Calculated properties

When LiNbO3-type ScFeO3 [R3c] is calculated with r2SCAN+U, with HSE06's ε∞, the maximum electromechanical coupling coefficient k_t² is 3.7 %, the largest g_33 over all crystal orientations is 28.1 mV m/N, the (e31,f²/ε)_max is 0.3 GPa and the maximum thickness-shear electromechanical coupling coefficient k² is 1.4 %.

We ran GGA-PBEsol on FeBe7GaB [R-3m] and found that its ρ is 3.92 g cm⁻³, its decomposition energy (negative if stable) is 241 meV/atom and its DOS(E_F) is 0.24 per eV per atom.

We ran r²SCAN on CsNdW2O8 [C2/c] and found that its G is 46 GPa and its Young's modulus is 119 GPa.

We ran r²SCAN on NiNa6Si2 [P-3m1] and found that its ρ is 1.57 g cm⁻³, its E_coh is 2.36 eV atom⁻¹ and its DOS(E_F) is 0.366 per eV per atom.

We ran HSE on Al12Ru4Er3 [P6_3/mmc] (remark: 4f levels left out) and found that its calculated VBM–CBM gap is 0.00 eV.

We ran r2SCAN+U with the gap of HSE06, with independent particles on wolframite-type NiMoO4 [P2/c] and found that its imaginary refractive index k of the film at 193 nm is 1.30 and its optical constant n of the film at a wavelength of 193 nm is 1.83.

When ScBi3O7 [C222_1] is calculated with Meep, on r2SCAN, the WGP ER (λ = 365 nm) is 3.5 dB and the TM transmittance of the wire-grid polarizer at 365 nm is 87 %.

When AlPt5Te2 [I4/mmm] (spin-orbit: if heavy) is calculated with the Boltzmann equation for a metal (on r2SCAN's electron-phonon coupling, with PBEsol's spin-orbit correction), the r2SCAN electron-phonon resistivity at 300 K, SOC-corrected where applicable is 78.52 uOhm cm, the smallest principal value of the phonon-limited resistivity tensor at 300 K is 59.92 uOhm cm, the maximum-to-minimum directional resistivity ratio is 3.45, the conduction-electron mean free path at 300 K calculated with r2SCAN plus any correction for spin-orbit interaction is 4.1 nm, the r2SCAN Drude scattering time τ of electrons at 300 K, including any SOC correction is 10.3 fs and the ρ(300 K) for 8 nm × 8 nm wire (r2SCAN, SOC-corrected where applicable) is 73.2 uOhm cm.

We ran r2SCAN+rVV10 on CuPd3Mg4GeSb3 [R3m] and found that its G is 36 GPa and its Young's modulus is 95 GPa.

When TiLaN2 [Pnma] is calculated with r²SCAN, the mean atomic volume is 13.7 Å³/atom.

We ran Meep, on r2SCAN on Ba2PbInTi2Nb2O12 [P-4m2] and found that its WGP ER (λ = 248 nm) is 51.1 dB and its TM transmittance of the wire-grid polarizer at 248 nm is 41 %.

We ran r²SCAN on the Ir3Rh2Fe3(102) surface [P4/mmm] and found that its WF is 4.52 eV.

We ran r²SCAN on the tetragonal copper(I) sulfide(103) surface and found that its specific surface energy is 0.46 J/m^2.

We ran r2SCAN+rVV10 on PaGeTe [I4/mmm] and found that its formation energy per atom is -0.85 eV atom⁻¹.

When V5MnO12 [Pm] is calculated with r2SCANh, the net magnetization is 0.44 μ_B/atom.

When Ba2SiSb4 [I-42d] is calculated with r²SCAN, the formation energy per atom is -0.69 eV atom⁻¹.

We ran r²SCAN on the (2-1-12) surface of LiSr6Y2O9 [P-31m] and found that its specific surface energy is 0.42 J/m^2.

When HgAsP [R3m] is calculated with HSE06, on the structure from r2SCAN+rVV10, the high-frequency dielectric constant (HSE06) is 13.26.

We ran HSE on InO (indium monoxide) [Pnnm] and found that its calculated VBM–CBM gap is 2.09 eV.

When Ti4SiN3 [R-3m] is calculated with isotropic Eliashberg theory in r2SCAN, the isotropic Eliashberg T_c (r2SCAN) is 3.8 K.

When SnSr3I2 [C2/m] (temperature: 900, bands: hse06, doping: 19) is calculated with r2SCAN's bands fitted to HSE06's (with spin-orbit coupling), the bandgap of the input band structure (HSE06 with spin-orbit coupling, negative if the bands overlap) is 0.71 eV.

We ran HSE on Hg2Y2TlKTe6 [Pmmn] and found that its calculated direct band gap is 1.75 eV and its calculated energy gap including spin-orbit interaction is 1.45 eV.

When VO(OH) (vanadium oxyhydroxide) [R3m] is calculated with r2SCAN+rVV10, the largest site-resolved magnetic moment is 1.44 μB, the magnetization is 0.00 T and the energy of the lowest non-ferromagnetic order relative to the ferromagnetic state is -12 meV per magnetic atom.

When Fe6Ti6H [P4/mmm] is calculated with r²SCAN, the ρ is 6.28 g cm⁻³, the decomposition energy (negative if stable) is 47 meV/atom, the E_coh is 4.71 eV atom⁻¹ and the DOS(E_F) is 0.49 per eV per atom.